Calculations on orthorhombic La4Ni3O9 [Cmc2_1, orthorhombic] with r²SCAN+U yield a largest atomic moment of 1.61 μB, a magnetisation of 0.00 T and a lead of parallel spins over the best other order of -82 meV per magnetic atom. With r2SCAN meta-GGA, we obtain for cubic Ag3Zn4F12 [Im-3, cubic] (remark: the magnetic order is undecided) a largest atomic moment of 0.23 μB, a magnetisation of 0.05 T, a size of the spin polarisation at Fermi level of 100 % and a lead of parallel spins over the best other order of 0.0 meV per magnetic atom. With r²SCAN+rVV10, we obtain for orthorhombic Rb3CoSe3 [Cmce, orthorhombic] a largest atomic moment of 2.54 μB, a magnetisation of 0.00 T and a lead of parallel spins over the best other order of -11 meV per magnetic atom. With r2SCAN meta-GGA, we obtain for trigonal Mg8Hg4Ti8O11 [P-3m1, trigonal] (remark: the magnetic order is undecided) a largest atomic moment of 0.64 μB, a magnetisation of 0.00 T, a size of the spin polarisation at Fermi level of 0.00 % and a lead of parallel spins over the best other order of -1 meV per magnetic atom. Calculations on cubic FeCo4Al3 [Im-3m, cubic] with r2SCAN meta-GGA yield a largest atomic moment of 2.85 μB, a magnetisation of 0.65 T, a size of the spin polarisation at Fermi level of 98 % and a lead of parallel spins over the best other order of 52.4 meV per magnetic atom. Calculations on tetragonal CoSc2O4 [P4_122, tetragonal] with r²SCAN+U (remark: the magnetic order is undecided) yield a largest atomic moment of 2.61 μB, a magnetisation of 0.42 T and a lead of parallel spins over the best other order of -1 meV per magnetic atom. With r2SCAN meta-GGA, we obtain for tetragonal Ti4NiCd4 [I4/mmm, tetragonal] (remark: the magnetic order is undecided) a largest atomic moment of 0.65 μB, a magnetisation of 0.00 T, a size of the spin polarisation at Fermi level of 0.00 % and a lead of parallel spins over the best other order of -3 meV per magnetic atom. With r2SCAN meta-GGA, we obtain for cubic FeCoP [F-43m, cubic] a largest atomic moment of 3.00 μB, a magnetisation of 1.23 T, a size of the spin polarisation at Fermi level of 100 % and a lead of parallel spins over the best other order of 126 meV per magnetic atom. With r2SCAN meta-GGA, we obtain for tetragonal Fe3Hg [P4_2/mcm, tetragonal] a largest atomic moment of 3.00 μB, a magnetisation of 1.71 T, a size of the spin polarisation at Fermi level of 60 % and a lead of parallel spins over the best other order of 54 meV per magnetic atom. With r²SCAN+U, we obtain for monoclinic KCu3Ni3Sc(P2O7)4 [P2, monoclinic] (remark: the magnetic order is undecided) a largest atomic moment of 1.75 μB, a magnetisation of 0.07 T and a lead of parallel spins over the best other order of -4 meV per magnetic atom. Calculations on orthorhombic CoCu21Ge3 [Cmcm, orthorhombic] with r2SCAN meta-GGA yield a largest atomic moment of 1.59 μB, a magnetisation of 0.00 T, a size of the spin polarisation at Fermi level of 0.00 % and a lead of parallel spins over the best other order of -9 meV per magnetic atom. With r2SCAN meta-GGA, we obtain for A15 V3Ge [Pm-3n] (remark: the magnetic order is undecided) a largest atomic moment of 0.12 μB, a magnetisation of 0.11 T, a size of the spin polarisation at Fermi level of 33 % and a lead of parallel spins over the best other order of 1 meV per magnetic atom.